First-principles data

r2SCAN run on Sc2MgGa (Fm-3m) finished: wavelength (dip in reflectance) = 390 nm, reflectance (dip in reflectance) = 46 %